- SnGe (P63mc): HSEsol (remark: doubtful: the step to a band edge, which was taken from another method's bands, may not hold here) calculated band gap 0.00 eV
- rhombohedral NiBi$_2$SnO$_6$ (R3, no. 146): DFT-PBEsol lattice constant a 5.670 Å, lattice constant c 13.93 Å, density 8.878 g/cm³, mean distance to the nearest neighbour 2.099 Å
- β-Si$_3$N$_4$, P = 6 GPa: DFT-r2SCAN calculated smallest direct gap 5.292 eV [experiment: Si3N4 (c (cubic), Fd-3m) at ambient pressure: band gap = 4.8 eV]
- TaNbS4, sheet: BLYP work function 5.70 eV
- orthorhombic Ta$_5$NbC$_6$ (Pmmm, no. 47), +3% (001) biaxial strain, out-of-plane dimension fixed: CHGNet 0.3.0 (machine-learned potential) energy relative to the unstrained cell 35.80 meV/atom, mean in-plane stress, positive in tension 15.95 GPa
- PAsO4 (Cmcm): DFT-PBE hole mass (harmonic mean over directions) 0.576 m_e, shear modulus (Hill average) 45.39 GPa, Young's modulus (Hill average) 114.1 GPa
- tetragonal Sn$_2$NS (P4/mmm, no. 123): PET-MAD-S 1.6 (machine-learned potential) bulk modulus 73 GPa
- cubic PtNiSi (F$\bar{4}$3m, no. 216), P = 20 GPa: PET-OMat-S (machine-learned potential) volume 13.4 Å³/atom
- trigonal CrZrHfN$_3$ (P3m1, no. 156), same cell size and shape as CrTiHfN$_3$: DFT-PBEsol magnetic moment 0.00 μB/atom
- hexagonal CuInSn$_2$ (P$\bar{6}$m2, no. 187): DFT-r2SCAN density 7.309 g/cm³, mean distance to the nearest neighbour 2.762 Å, lattice constant a 4.265 Å, lattice constant c 11.99 Å, mean distance from the Cu site to its 8 nearest neighbours 2.726 Å
- bcc Sb: DFT-r2SCAN density of states within about 0.4 eV of the Fermi level 0.596 states/eV per atom, energy relative to the I41/amd structure 175.0 meV/atom
- orthorhombic In$_3$NSb$_2$ (Immm, no. 71), P = 3 GPa: DFT (LDA) calculated band gap 0.00 eV
- monoclinic ordered Mg$_{0.5}$Cd$_{0.25}$Zn$_{0.25}$O (Pm, no. 6): mBJ (remark: doubtful) hole mass (harmonic mean over directions) 1.333 m_e
- trigonal Rb$_4$PtPdC$_4$ (P$\bar{3}$m1, no. 164), same cell size and shape as Cs$_4$PtPdC$_4$: HSE06@PBE calculated smallest direct gap 2.104 eV
- monoclinic HfSn$_2$N$_4$ (Pm, no. 6): DFT-PBEsol mean distance from the Hf site to its 4 nearest neighbours 2.052 Å
- monoclinic WPtSe$_2$Te$_2$ (P2/m, no. 10): PW91 calculated band gap 0.00 eV
- monoclinic SnMgO$_2$ (P2$_1$/m, no. 11): r²SCAN+rVV10 calculated band gap 2.04 eV
- tetragonal Sr$_2$TiSnO$_6$ (P4/mbm, no. 127): rigid-ion Morse (force field) (remark: doubtful) energy relative to the I4/m order 5.318 meV/atom
- monoclinic LiO$_3$Cl (P2$_1$/m, no. 11): DFT-PBEsol (remark: doubtful) hole mass (harmonic mean over directions) 2.862 m_e
- orthorhombic Y$_3$Mn$_4$Si$_4$ (Immm, no. 71): DFT-PBE formation energy -0.52 eV/atom
- tetragonal ordered ZnS$_{0.5}$Se$_{0.5}$ (P$\bar{4}$m2, no. 115): DFT-r2SCAN volume 21.1 Å³/atom
- tetragonal NaMgAs (P4/nmm, no. 129): DFT (LDA) calculated smallest direct gap 0.899 eV
- InGa2AlS6 (R3): MACE-MPA-0 (machine-learned potential) volume 19.4 Å³/atom
- tetragonal ordered KAgSe$_{0.5}$Te$_{0.5}$ (P4mm, no. 99): DFT-PBE electron effective mass 0.14 m_e